Calculated properties

Crystal  System  Theory  Remark  Log10 of the reaction probability per collision from the gas (300 °C, if the layer doesn't block it)
HF* decomposition into F* and H* on the Si-terminated (112) surface of the tetragonal polymorph of MoSi$_{2}$ precovered with 16.9 F atoms per nm²  supercell area of 1.24 nm²  harmonic transition-state theory on rev-vdW-DF2  this method missed its lab check on clean surfaces' barriers; the layer has a lower arrangement that the search missed; the barrier may be too high, as the path starts above the reactants' lowest state; the surface itself rearranges; the layer rearranges into a higher form than its reference, and a lower one may exist; may include a further rebuilding of the surface  -9.9
(CH3)2NNH2* → N(CH3)2* + NH2* on CH2CHCH2-precovered Mo(110) (2.7 CH2CHCH2/nm²)  1.12 nm² cell  harmonic transition-state theory on rev-vdW-DF2  this method missed its lab check on clean surfaces' barriers; the layer rearranges into a higher form than its reference, and a lower one may exist; any barrier to entering the layer is left out; may be too fast, as any rise to the separated fragments isn't counted  -0.1